## MFM capacitor at V = 0 (film: Pca21 Hf0.5Zr0.5O2 (001), both electrodes: Mo (110)), 8-cation-layer monodomain film, cation-ordered, biaxially strained by -1%, sharp interfaces, bcc Mo electrodes strained to the film lattice, P referenced to cubic fluorite
RPBE on r2SCAN+rVV10 geometries results
remark: not checked against measurements
out-of-plane internal field E_int in the film (positive if parallel to the polarization): 1.0 MV/cm

## polar Pca2_1 HfO2(001) slab between the Ti faces of two TiN(111) electrodes shorted together, 8 cation planes thick, rock-salt TiN strained to fit the film, abrupt single-domain model, polarization counted from cubic fluorite, with 1/2 F added for each outermost cation at its top interface, polarized toward the top interface
r2SCAN+rVV10 results
remark: not checked against measurements
out-of-plane internal field E_int in the film (positive if parallel to the polarization): -1.7 MV/cm

## MFM capacitor at V = 0 (film: Pca21 ZrO2 (001), both electrodes: Cu (111)), MFM stack with abrupt interfaces, single-domain FE of 8 cation layers, FCC copper strained to the FE lattice, P counted from nonpolar cubic fluorite
RPBE on r2SCAN+rVV10 geometries results
remark: not checked against measurements
out-of-plane internal field E_int in the film (positive if parallel to the polarization): 3.9 MV/cm

## a shorted capacitor of polar (Pca21) Hf0.5Zr0.5O2 (001) between IrAl(110) electrodes, 8 cation planes thick, ordered alloy, CsCl-type IrAl strained to fit the film, abrupt single-domain model, polarization counted from cubic fluorite
r2SCAN+rVV10 results
remark: not checked against measurements
out-of-plane internal field E_int in the film (positive if parallel to the polarization): 1.5 MV/cm

## a shorted capacitor of polar (Pca21) HfO2 (001) between Ag(111) electrodes, 8 cation planes thick, fcc Ag strained to fit the film, abrupt single-domain model, polarization counted from cubic fluorite
r2SCAN+rVV10 results
remark: not checked against measurements
out-of-plane internal field E_int in the film (positive if parallel to the polarization): -0.2 MV/cm

## shorted ferroelectric capacitor whose RuO2(101) electrodes meet the P4mm PbZr0.5Ti0.5O3(001) film with their O planes, 11 cation planes thick, ending in (Zr,Ti)O2, ordered alloy, rutile RuO2 strained to fit the film, abrupt single-domain model
PBEsol on r2SCAN+rVV10 geometries results
remark: not checked against measurements; the electrode is strained by up to 5.5%; an electrode reconstructed; sensitive to spin
out-of-plane internal field E_int in the film (positive if parallel to the polarization): -5.0 MV/cm

## a shorted capacitor of polar (Pca21) Hf0.5Zr0.5O2 (001) between W(110) electrodes, 8 cation planes thick, ordered alloy, bcc W strained to fit the film, abrupt single-domain model, polarization counted from cubic fluorite, with Ti in place of all the outermost cations at its top interface, polarized toward the top interface
RPBE on r2SCAN+rVV10 geometries results
remark: not checked against measurements
out-of-plane internal field E_int in the film (positive if parallel to the polarization): 3.2 MV/cm

## shorted Hf0.5Zr0.5O2 FeCAP (Pca21 phase, (001) orientation) with RuAl(110) on both sides, 8 cation planes thick, ordered alloy, CsCl-type RuAl strained to fit the film, abrupt single-domain model, polarization counted from cubic fluorite, with 1 O removed for each outermost cation at its top interface, polarized toward the top interface
RPBE on r2SCAN+rVV10 geometries results
remark: not checked against measurements; a band edge may be pinned at the Fermi level
out-of-plane internal field E_int in the film (positive if parallel to the polarization): -5.5 MV/cm

## a shorted capacitor of polar (Pca21) ZrO2 (001) between NiO2-ended LaNiO3(001) electrodes, 8 cation planes thick, cubic perovskite LaNiO3 strained to fit the film, abrupt single-domain model, polarization counted from cubic fluorite
r2SCAN+rVV10 results
remark: not checked against measurements; the electrode is strained by up to 5.7%; an electrode reconstructed; sensitive to spin; carriers spilled into the film in r2SCAN+rVV10, so barriers and fields reflect a pinned band edge, not the interface
out-of-plane internal field E_int in the film (positive if parallel to the polarization): -0.8 MV/cm

## a shorted capacitor of polar (Pca21) Hf0.5Zr0.5O2 (111) between Pt(111) electrodes, 6 cation planes thick, ordered alloy, fcc Pt strained to fit the film, abrupt single-domain model, polarization counted from cubic fluorite, with Ta in place of all the outermost cations and 1/2 O added for each outermost cation at its top interface, polarized away from the top interface
TASK on r2SCAN+rVV10 geometries results
remark: not checked against measurements; an electrode reconstructed
out-of-plane internal field E_int in the film (positive if parallel to the polarization): 4.6 MV/cm

## hexagonal wurtzite Al0.67Sc0.33N(0001) slab between the Ti-terminated (111) surfaces of two TiN electrodes shorted together, 8 cation planes thick, ordered alloy with zigzag chains of the rarer cation, rock-salt TiN strained to fit the film, abrupt single-domain model, with Sc in place of all the outermost cations at its top interface, polarized toward the top interface
PBEsol on r2SCAN+rVV10 geometries results
remark: not checked against measurements; the electrode is strained by up to 5.6%
out-of-plane internal field E_int in the film (positive if parallel to the polarization): 4.4 MV/cm

## wurtzite-phase AlN(0001) layer between two platinum (111) contacts held at the same potential, 8 cation planes thick, fcc Pt strained to fit the film, abrupt single-domain model, with 1 N removed and 1 O added for each outermost cation at its top interface, polarized away from the top interface
r2SCAN+rVV10 results
remark: not checked against measurements; an electrode reconstructed
out-of-plane internal field E_int in the film (positive if parallel to the polarization): 4.0 MV/cm